compound	system	theory	remark	result
non-crystalline In–Ga–Zn oxide with [In]:[Ga]:[Zn] = 5:1:3	O atom (bonded to 2 In and 1 Zn; 2.95 Å from the defect) at an O vacancy (charge +2; the missing O was bonded to 1 In and 3 Zn; nearest metals Zn at 2.2 Å, In at 2.2 Å, Zn at 2.3 Å, Zn at 2.3 Å and In at 2.8 Å)	HSE06 on r2SCAN geometries	such values missed their lab check; a learned potential made the glass	quadrupole coupling C_Q of ¹⁷O 4.66 MHz
amorphous In-Zn oxide (In:Zn = 2:1)	O atom (bonded to 2 In and 1 Zn; 3.46 Å from the defect) at interstitial H (charge +1; as a hydroxyl; nearest metals Zn at 2.4 Å, In at 2.5 Å, Zn at 2.5 Å, In at 2.9 Å and Zn at 3.1 Å)	HSE06 on r2SCAN geometries	such values missed their lab check; a learned potential made the glass	quadrupole coupling C_Q of ¹⁷O -4.67 MHz
amorphous Ga-Zn oxide (Ga:Zn = 1:5)	O atom (bonded to 1 Ga and 2 Zn; 3.96 Å from the defect) at interstitial H (charge +1; as a hydroxyl; nearest metals Zn at 2.4 Å, Ga at 2.5 Å, Zn at 2.6 Å, Ga at 2.6 Å and Zn at 2.8 Å)	r2SCAN meta-GGA	such values missed their lab check; a learned potential made the glass	quadrupole coupling C_Q of ¹⁷O 4.93 MHz; field-gradient asymmetry η 0.69
amorphous In-Zn oxide (In:Zn = 5:1)	O atom (bonded to 4 In; 3.64 Å from the defect) at interstitial H (charge -1; as a hydroxyl; nearest metals Zn at 2.6 Å, In at 2.6 Å, In at 2.7 Å, In at 2.8 Å and In at 2.8 Å)	r2SCAN meta-GGA	such values missed their lab check; a learned potential made the glass; it may ionize in a larger cell; metals trap two of the electrons, and in HSE06 such forms are almost never as stable as charge +1; includes a lasting rearrangement of the glass	quadrupole coupling C_Q of ¹⁷O -1.16 MHz; field-gradient asymmetry η 0.61